Computed values

1. YbPdCu4 (#216): r²SCAN+SOC (remark: doubtful) density of states within about 0.2 eV of the Fermi level 1.876 states/eV per atom
2. germanium selenide (#63), lattice parameters set to GeTe values: rVV10 density of states within about 0.2 eV of the Fermi level 0.188 states/eV per atom, mean Fermi velocity 4.793 10⁵ m/s
3. Ga2At3 (#141), (110) biaxial strain, ε = -1.5%: GGA-PBEsol (remark: doubtful) density of states within about 0.2 eV of the Fermi level 0.147 states/eV per atom
4. Zr2CoNi (#11): WC density of states within about 0.2 eV of the Fermi level 0.851 states/eV per atom
5. Sr2NiCuP2 (#187): GAM density of states within about 0.2 eV of the Fermi level 0.413 states/eV per atom
6. WRu2Zn (#123): vdW-DF3-opt1 density of states within about 0.2 eV of the Fermi level 0.548 states/eV per atom, mean Fermi velocity 3.781 10⁵ m/s
7. GaPd2Cu (#225): r²SCAN+rVV10 density of states within about 0.2 eV of the Fermi level 0.405 states/eV per atom, mean Fermi velocity 7.531 10⁵ m/s
8. BaYSb (#129), lattice parameters set to BaCaSb values: WC (remark: doubtful: the average over energy may be far from the value at the Fermi level itself, and can even change the other way) density of states within about 0.2 eV of the Fermi level 1.590 states/eV per atom
9. MoNb3C2N2 (#123): rev-vdW-DF2 density of states within about 0.2 eV of the Fermi level 0.445 states/eV per atom
10. SrNiAu2 (#160): N12 density of states within about 0.2 eV of the Fermi level 0.490 states/eV per atom, mean Fermi velocity 5.518 10⁵ m/s
11. Mo2RuNi (I4/mmm): WC density of states within about 0.2 eV of the Fermi level 0.549 states/eV per atom, mean Fermi velocity 6.097 10⁵ m/s
12. Ta4GeC2P (P-6m2): LAK density of states within about 0.2 eV of the Fermi level 0.241 states/eV per atom
13. AuLi (#198), lattice parameters set to AuZn values: r²SCAN+SOC density of states within about 0.2 eV of the Fermi level 0.235 states/eV per atom
14. La3Al (Pm-3m): DFT-LDA density of states within about 0.2 eV of the Fermi level 1.193 states/eV per atom
15. AlB2-type CaSi2 (P6/mmm), at 2.5 GPa: HISS density of states within about 0.2 eV of the Fermi level 0.410 states/eV per atom, mean Fermi velocity 7.699 10⁵ m/s
16. ScZr3 (#123), lattice parameters set to YZr3 values: r2SCAN meta-GGA density of states within about 0.2 eV of the Fermi level 1.399 states/eV per atom, mean Fermi velocity 2.358 10⁵ m/s, Drude plasma energy (mean over directions) 3.428 eV, Drude plasma energy (in the basal plane) 3.525 eV, Drude plasma energy (along c) 3.226 eV, resistivity times mean free path, ρλ (mean over directions) 13.64 10⁻¹⁶ Ω m²